Simulation summary

We ran ωB97X-D3(BJ) on gaseous HfI(NMe2)3⁺ (doublet, cation of: tris(dimethylamido)iodohafnium) and found that its Hirshfeld charge on the Hf atom is 0.67 e, its Hirshfeld charge on the I atom is -0.10 e, its least positive Hirshfeld charge on one dimethylamido ligand is -0.01 e, its most positive Hirshfeld charge on one dimethylamido ligand is 0.41 e, its Hirshfeld spin population on the Hf atom is 0.00 and its Hirshfeld spin population on the I atom is 0.01. We ran ωB97X-D3(BJ) on gaseous HfF(NH3)⁺ (singlet, cation of: amminefluorohafnium) and found that its Hirshfeld charge on the Hf atom is 0.83 e, its Hirshfeld charge on the F atom is -0.21 e and its Hirshfeld charge on the ammine ligand is 0.39 e. When gaseous HfBr(NMe2)2⁻ (singlet, anion of: bromobis(dimethylamido)hafnium) is calculated with ωB97X-D3(BJ), the Hirshfeld charge on the Hf atom is 0.11 e, the Hirshfeld charge on the Br atom is -0.39 e and the Hirshfeld charge on each dimethylamido ligand is -0.35 e. When gaseous Hf(NHMe)(OMe)3⁻ (doublet, anion of: trimethoxo(methylamido)hafnium) is calculated with ωB97X-D3(BJ) (remark: the ion is at best metastable), the Hirshfeld charge on the Hf atom is 0.43 e, the Hirshfeld charge on the methylamido ligand is -0.31 e, the least positive Hirshfeld charge on one methoxo ligand is -0.40 e, the most positive Hirshfeld charge on one methoxo ligand is -0.35 e, the Hirshfeld spin population on the Hf atom is 0.73 and the Hirshfeld spin population on the methylamido ligand is 0.03. We ran ωB97X-D3(BJ) on gaseous HfMe3 (name: trimethylhafnium) and found that its Hirshfeld charge on the Hf atom is 0.63 e, its Hirshfeld charge on each methyl ligand is -0.21 e, its Hirshfeld spin population on the Hf atom is 0.92 and its Hirshfeld spin population on each methyl ligand is 0.03. When gaseous HfCl3Br⁺ (doublet, cation of: bromotrichlorohafnium) is calculated with ωB97X-D3(BJ), the Hirshfeld charge on the Hf atom is 0.80 e, the least positive Hirshfeld charge on one Cl atom is -0.06 e, the most positive Hirshfeld charge on one Cl atom is 0.04 e, the Hirshfeld charge on the Br atom is 0.26 e, the Hirshfeld spin population on the Hf atom is 0.00 and the lowest Hirshfeld spin population on one Cl atom is 0.00. We ran ωB97X-D3(BJ) on gaseous Hf(OMe)4(NCMe)⁻ (doublet, anion of: (acetonitrile)tetramethoxohafnium) and found that its Hirshfeld charge on the Hf atom is 0.79 e, its least positive Hirshfeld charge on one methoxo ligand is -0.34 e, its most positive Hirshfeld charge on one methoxo ligand is -0.33 e, its Hirshfeld charge on the acetonitrile ligand is -0.43 e, its Hirshfeld spin population on the Hf atom is 0.07 and its Hirshfeld spin population on each methoxo ligand is 0.01. We ran ωB97X-D3(BJ) on gaseous Hf(NMe2)(OMe)⁺ (doublet, cation of: (dimethylamido)(methoxo)hafnium) and found that its Hirshfeld charge on the Hf atom is 0.95 e, its Hirshfeld charge on the dimethylamido ligand is 0.09 e, its Hirshfeld charge on the methoxo ligand is -0.04 e, its Hirshfeld spin population on the Hf atom is 0.97, its Hirshfeld spin population on the dimethylamido ligand is 0.02 and its Hirshfeld spin population on the methoxo ligand is 0.01. We ran ωB97X-D3(BJ) on gaseous HfCpF2 (name: (cyclopentadienyl)difluorohafnium) and found that its Hirshfeld charge on the Hf atom is 0.61 e, its Hirshfeld charge on the cyclopentadienyl ligand is -0.02 e, its Hirshfeld charge on each F atom is -0.30 e, its Hirshfeld spin population on the Hf atom is 0.86, its Hirshfeld spin population on the cyclopentadienyl ligand is 0.12 and its Hirshfeld spin population on each F atom is 0.01. We ran ωB97X-D3(BJ) on gaseous HfCp(NH2)3 (name: triamido(cyclopentadienyl)hafnium) and found that its Hirshfeld charge on the Hf atom is 0.65 e, its Hirshfeld charge on the cyclopentadienyl ligand is -0.03 e and its Hirshfeld charge on each amido ligand is -0.20 e. When gaseous HfCl(NMe2)2⁺ (singlet, cation of: chlorobis(dimethylamido)hafnium) is calculated with ωB97X-D3(BJ), the Hirshfeld charge on the Hf atom is 0.97 e, the Hirshfeld charge on the Cl atom is -0.14 e, the least positive Hirshfeld charge on one dimethylamido ligand is 0.07 e and the most positive Hirshfeld charge on one dimethylamido ligand is 0.10 e. When gaseous HfCl2(NH2)2⁺ (doublet, cation of: diamidodichlorohafnium) is calculated with ωB97X-D3(BJ), the Hirshfeld charge on the Hf atom is 0.87 e, the Hirshfeld charge on each Cl atom is -0.10 e, the Hirshfeld charge on each amido ligand is 0.17 e, the Hirshfeld spin population on the Hf atom is -0.05, the Hirshfeld spin population on each Cl atom is 0.00 and the Hirshfeld spin population on each amido ligand is 0.53. We ran ωB97X-D3(BJ) on gaseous HfCpMe3 (name: (cyclopentadienyl)trimethylhafnium) and found that its Hirshfeld charge on the Hf atom is 0.66 e, its Hirshfeld charge on the cyclopentadienyl ligand is -0.01 e and its Hirshfeld charge on each methyl ligand is -0.22 e. When gaseous Hf(NH2)(NMe2)3⁻ (doublet, anion of: amidotris(dimethylamido)hafnium) is calculated with ωB97X-D3(BJ) (remark: the ion is at best metastable), the Hirshfeld charge on the Hf atom is 0.47 e, the Hirshfeld charge on the amido ligand is -0.27 e, the least positive Hirshfeld charge on one dimethylamido ligand is -0.43 e, the most positive Hirshfeld charge on one dimethylamido ligand is -0.33 e, the Hirshfeld spin population on the Hf atom is 0.69 and the Hirshfeld spin population on the amido ligand is 0.03. When gaseous HfCl3(NiPr2) (name: trichloro(diisopropylamido)hafnium) is calculated with ωB97X-D3(BJ), the Hirshfeld charge on the Hf atom is 0.63 e, the least positive Hirshfeld charge on one Cl atom is -0.22 e, the most positive Hirshfeld charge on one Cl atom is -0.19 e and the Hirshfeld charge on the diisopropylamido ligand is -0.01 e. When gaseous HfCl3(NH3)⁻ (singlet, anion of: amminetrichlorohafnium) is calculated with ωB97X-D3(BJ), the Hirshfeld charge on the Hf atom is -0.05 e, the least positive Hirshfeld charge on one Cl atom is -0.37 e, the most positive Hirshfeld charge on one Cl atom is -0.34 e and the Hirshfeld charge on the ammine ligand is 0.13 e. We ran ωB97X-D3(BJ) on gaseous HfCl3(NC4H8) (name: trichloro(pyrrolidino)hafnium) and found that its Hirshfeld charge on the Hf atom is 0.66 e, its least positive Hirshfeld charge on one Cl atom is -0.21 e, its most positive Hirshfeld charge on one Cl atom is -0.19 e and its Hirshfeld charge on the pyrrolidino ligand is -0.04 e. We ran ωB97X-D3(BJ) on gaseous Hf(NMe2)(OH)⁺ (doublet, cation of: (dimethylamido)(hydroxo)hafnium) and found that its Hirshfeld charge on the Hf atom is 1.00 e, its Hirshfeld charge on the dimethylamido ligand is 0.09 e, its Hirshfeld charge on the hydroxo ligand is -0.09 e, its Hirshfeld spin population on the Hf atom is 0.96, its Hirshfeld spin population on the dimethylamido ligand is 0.02 and its Hirshfeld spin population on the hydroxo ligand is 0.01. When gaseous HfF3Cl⁺ (doublet, cation of: chlorotrifluorohafnium) is calculated with ωB97X-D3(BJ), the Hirshfeld charge on the Hf atom is 1.19 e, the Hirshfeld charge on each F atom is -0.20 e, the Hirshfeld charge on the Cl atom is 0.42 e, the Hirshfeld spin population on the Hf atom is 0.03, the Hirshfeld spin population on each F atom is 0.01 and the Hirshfeld spin population on the Cl atom is 0.96. When gaseous HfCl4⁻ (doublet, anion of: hafnium tetrachloride) is calculated with ωB97X-D3(BJ), the Hirshfeld charge on the Hf atom is 0.34 e, the Hirshfeld charge on each Cl atom is -0.34 e, the Hirshfeld spin population on the Hf atom is 0.85 and the Hirshfeld spin population on each Cl atom is 0.04. We ran ωB97X-D3(BJ) on gaseous HfCl3(NSi2H6) (name: trichloro(disilylamido)hafnium) and found that its Hirshfeld charge on the Hf atom is 0.66 e, its least positive Hirshfeld charge on one Cl atom is -0.19 e, its most positive Hirshfeld charge on one Cl atom is -0.16 e and its Hirshfeld charge on the disilylamido ligand is -0.11 e. When gaseous Hf(CF3)Cl3 (name: trichloro(trifluoromethyl)hafnium) is calculated with ωB97X-D3(BJ), the Hirshfeld charge on the Hf atom is 0.69 e, the Hirshfeld charge on the trifluoromethyl ligand is -0.24 e and the Hirshfeld charge on each Cl atom is -0.15 e. When gaseous HfH(vinyl)3 (name: hydridotrivinylhafnium) is calculated with ωB97X-D3(BJ), the Hirshfeld charge on the Hf atom is 0.58 e, the Hirshfeld charge on the lone H on the central Hf is -0.21 e and the Hirshfeld charge on each vinyl ligand is -0.13 e. We ran ωB97X-D3(BJ) on gaseous HfHF3 (name: trifluorohydridohafnium) and found that its Hirshfeld charge on the Hf atom is 0.96 e, its Hirshfeld charge on the H atom is -0.17 e and its Hirshfeld charge on each F atom is -0.26 e.